Computed values

According to rev-vdW-DF2//r2SCAN+rVV10, the removal of one surface atom as Ir(g) on Ir(111) surface carrying 11.8 adsorbed oxygen atoms per nm², with no termination before adsorption (A = 0.76 nm² per surface cell) (remark: not checked against measurements; a rebuilt layer, which a real surface needn't reach; an upper bound) has a lowest-energy removal cost among the sites examined, any ligands taken off the surface of 7.87 eV.